- clean monoclinic HfO2(001) surface, C atom (bonded to 2 C and N) of intact adsorbed aniline, coverage 0.95 per nm²: HSE06 ΔSCF on r2SCAN+rVV10 geometries (remark: not checked against measurements; the surface is metastable, as it has a lower form) C 1s CLS (ref. C bonded to N and 2 C in gaseous aniline) 0.17 eV
- free-standing θ-Al2O3(100) slab (C2/m) with 8 cation layers, indexed on a 11.8 × 2.9 × 5.6 Å cell, bare: HSE06 on r2SCAN+rVV10 geometries (remark: not checked against measurements; the k-mesh can miss a band edge) E_vac − E_VBM averaged over both surfaces 7.86 eV, E_vac − E_CBM averaged over both faces 1.71 eV, calculated band gap (counting any surface states) 6.15 eV
- single Sn-for-Co substitution 3.0 Å under the mixed Co–Si termination of CoSi(100): RPBE on rescaled rev-vdW-DF2 geometries (remark: the same calculation in rev-vdW-DF2 missed its lab check on pure metals; metastable, as a structure with a displaced host atom lies over 1 eV lower) E_seg (vs. equivalent site 4.3 Å deep, negative when this site is preferred) -0.74 eV
- reaction Rh(acac)(CO)2* → Rh(acac)(CO)* + CO* on Rh(111) precovered with 23.5 B per nm², 1.57 nm² cell, acac: acetylacetonate: harmonic transition-state theory on RPBE//rev-vdW-DF2 (remark: the surface itself rearranges; the layer has a lower arrangement that the search missed; the search may have missed a lower arrangement of the layer; only an estimate, as no saddle converged; may be too fast, as any rise to the separated fragments isn't counted) log10 of the forward rate constant in s⁻¹ at 200 °C 4.3, log10 of the forward rate constant in s⁻¹ at 300 °C 5.9, log10 of the forward rate constant in s⁻¹ at 400 °C 7.1